Within r²SCAN ΔSCF on r²SCAN+rVV10 geometries, a C atom (bonded to H, O and C, and to 2 Mo of the surface) of intact adsorbed butanal on bare Mo(110) surface (adsorbate coverage of 0.89 per nm²) (remark: not checked against measurements) is found to have a core-level C 1s binding-energy shift (relative to C bonded to H, O and C in gaseous butanal, after adding the adsorbate-free surface's work function) of -3.52 eV, an initial-state part of the C 1s shift (relative to C bonded to H, O and C in gaseous butanal, after adding the adsorbate-free surface's work function) of 0.51 eV and a final-state (screening) part of the C 1s shift (relative to C bonded to H, O and C in gaseous butanal, after adding the adsorbate-free surface's work function) of -4.03 eV. A C atom (in C10H23MoN3; bonded to N and 3 C; one of 2 alike) of the adsorbed product of the step O-Mo(NtBu)2(NMe2)* + O → O-Mo(NtBu)2(NMeCH2)* + OH (earlier: Mo(NtBu)2(NMe2)2 binds at O-H and loses NMe2 as HNMe2) on (101) face of alpha-cristobalite SiO2 carrying 4.9 hydroxyls per square nanometre as single silanols (adsorbate coverage of 0.61 per nm²) was studied in r²SCAN ΔSCF on r²SCAN+rVV10 geometries (remark: not checked against measurements; the product may have lower forms), where its core-level C 1s binding-energy shift (relative to C bonded to N and 3 C in gaseous Mo(NtBu)2(NMe2)2) equals 0.18 eV, its initial-state part of the C 1s shift (relative to C bonded to N and 3 C in gaseous Mo(NtBu)2(NMe2)2) equals 0.68 eV and its final-state (screening) part of the C 1s shift (relative to C bonded to N and 3 C in gaseous Mo(NtBu)2(NMe2)2) equals -0.50 eV. A C atom (bonded to 3 H and C; one of 3 alike) of intact adsorbed tBuCOOH on Ru(0001) with a quarter monolayer of atomic oxygen adsorbed at hcp hollows in a (2×2) arrangement (adsorbate coverage of 0.99 per nm²) was studied in r²SCAN ΔSCF on r²SCAN+rVV10 geometries (remark: not checked against measurements; the hole is probably overscreened in this small cell; a charge-transfer final state, so the main line may lie higher), where its core-level C 1s binding-energy shift (relative to C bonded to 3 H and C in gaseous tBuCOOH, after adding the adsorbate-free surface's work function) equals 0.25 eV and its final-state (screening) part of the C 1s shift (relative to C bonded to 3 H and C in gaseous tBuCOOH, after adding the adsorbate-free surface's work function) equals -0.80 eV. Within r²SCAN ΔSCF on r²SCAN+rVV10 geometries, a C atom (in C2H5O2; bonded to H, 2 O and C) of reacted acetic acid (turned into C2H5O2 (with H from the slab, on Si)) on hydrogen-terminated silicon (111) with one hydrogen atom on each outermost silicon atom (adsorbate coverage of 0.87 per nm²) (remark: not checked against measurements; other products may be lower) is found to have a C 1s binding energy shift relative to C bonded to 2 O and C in gas-phase AcOH of -2.61 eV, a C 1s BE shift due to initial-state effects (ref. C bound to 2 O and C in AcOH vapour) of -0.37 eV and a C 1s final-state shift vs. C with 2 O and one C as nearest neighbors in AcOH vapor of -2.24 eV. Within PBEsol ΔSCF on r²SCAN+rVV10 geometries, a C atom (bonded to 3 H and Si; one of 3 alike) of intact adsorbed SiMe3Cl on clean m-HfO2(-111) (adsorbate coverage of 0.76 per nm²) (remark: not checked against measurements; at best metastable, as a reacted form is lower) is found to have a C 1s CLS (ref.: C bonded to 3 H and 1 Si in gas-phase TMSCl) of 0.03 eV. Within r²SCAN ΔSCF on r²SCAN+rVV10 geometries, a C atom (in a molecule with no bond to the surface; bonded to H and 2 C; one of 2 alike) of intact adsorbed pyrrole on OH-terminated amorphous Al2O3 (7.2 OH nm⁻²) (adsorbate coverage of 0.90 per nm²) (remark: not checked against measurements; one small patch, and a learned potential made the glass; the surface is metastable, as it has a lower form; a bond of the surface opens) is found to have a core-level C 1s binding-energy shift (relative to C bonded to H and 2 C in gaseous pyrrole) of -0.76 eV, an initial-state part of the C 1s shift (relative to C bonded to H and 2 C in gaseous pyrrole) of 0.18 eV and a final-state (screening) part of the C 1s shift (relative to C bonded to H and 2 C in gaseous pyrrole) of -0.94 eV. A C atom (bonded to 1 C at 1.67 Å and 3 Si at 1.93 to 1.94 Å; bonded to the added C; 5.9 Å into the 4H-SiC from the interface at the C face (000-1) of 4H-SiC) at C on Si's site (charge 0; 6.4 Å into the 4H-SiC from the interface at the C face (000-1) of 4H-SiC) in a stack of 4H-SiC with SiO2 films on its polar faces was studied in HSE06 ΔSCF (remark: atoms' shifts narrowly missed their lab check; one small model of the interface), where its C 1s core-level shift (CLS) referenced to the same atom in the defect-free cell equals 0.69 eV. Within r²SCAN ΔSCF on r²SCAN+rVV10 geometries, a C atom (in CH3S; bonded to 3 H and S) of reacted MeSH (split into CH3S (on Co) and H (on Co)) on bare Co(0001) surface (adsorbate coverage of 1.19 per nm²) (remark: not checked against measurements; other products may be lower) is found to have a core-level C 1s binding-energy shift (relative to C bonded to 3 H and S in gaseous MeSH, after adding the adsorbate-free surface's work function) of -1.64 eV, an initial-state part of the C 1s shift (relative to C bonded to 3 H and S in gaseous MeSH, after adding the adsorbate-free surface's work function) of 1.35 eV and a final-state (screening) part of the C 1s shift (relative to C bonded to 3 H and S in gaseous MeSH, after adding the adsorbate-free surface's work function) of -2.99 eV.